Crystal, System, Method, Remark, Bader topological charge of Xe [e], Greatest distance moved by any atom of the glass [Å], Distortion energy of the glass matrix [eV]
low-density amorphous SiO2 network, "one Xe atom, static geometry at the minimum-energy site of one simulation cell, centre 3.72 Å from the closest atom of the guest-free glass, closest contact Xe···O = 3.74 Å", r2SCAN+rVV10, the glass is a bond-switching model, 0.02, 0.02, 0.00
amorphous sp²-bonded BN, "one Xe atom, at one cell's lowest site, centred 2.82 Å from the nearest atom of the undisturbed glass, closest contact Xe to N 3.09 Å, at rest", r2SCAN+rVV10, the glass is a bond-switching model, 0.05, 0.28, 0.20
hydrogenated amorphous silicon nitride (SiN:H) with 20% H (modelled as Si44N62H26), "one Xe atom, at one cell's lowest site, centred 2.87 Å from the nearest atom of the undisturbed glass, closest contact Xe to H 2.88 Å, at rest", r2SCAN+rVV10, the glass is a bond-switching model, 0.03, 0.05, 0.00
amorphous hydrogenated silicon carbonitride (a-SiCN:H) containing 21 at.% hydrogen (Si46N32C26H28 model), "one Xe atom, at the saddle point in the ring of 6 Si, 3 C and 3 N atoms forming one cell's bottleneck, centered 1 Å from the closest atom of the undeformed glass, with a closest contact of 2.07 Å between Xe and H", r2SCAN+rVV10, the glass is a bond-switching model, 0.03, 3.00, 4.02
amorphous silicon oxycarbide with 9% C and no H (modelled as Si42C10O64), "one Xe atom, at one cell's bottleneck, in a ring of 6 Si, 1 C and 5 O atoms, centred 1.78 Å from the nearest atom of the undisturbed glass, closest contact Xe to O 2.57 Å, at the transition state", r2SCAN+rVV10, the glass is a bond-switching model, 0.09, 0.92, 2.59
BPSG dielectric containing three boron and two phosphorus atoms per 14 silicon atoms (represented by Si28B6P4O75), "one Xe atom, transition state of the bottleneck hop in one glass model, through a ring of 7 Si, 1 B, 3 P and 11 O, centred 2.22 Å from the closest atom of the undistorted host, tightest contact 2.84 Å from guest Xe to host O", r2SCAN+rVV10, the glass is a bond-switching model, 0.06, 0.92, 1.01
OSG network (SiCOH) of composition Si30C10O55H30 with a third as many CH3 groups as silicon atoms, "one Xe atom, static geometry at the minimum-energy site of one simulation cell, centre 3.11 Å from the closest atom of the guest-free glass, closest contact Xe···H = 3.24 Å", r2SCAN+rVV10, the glass is a bond-switching model, 0.03, 0.15, 0.00